Simulation summary

[r2SCAN+rVV10] α-cristobalite SiO2(101) surface with 4.9 single silanol groups per nm², band of the C-C stretch of CH bonded to two C and Ru (the lower in wavenumber of 2 such; one mode per cell) at the reacting site after the step O-H* + RuCp2 → O-Ru(C5H5)* + CpH, 1.6 nm² cell (remark: not checked against measurements; the product may have lower forms): IR band intensity per simulation cell (electric field along the surface normal) = 5.2 km/mol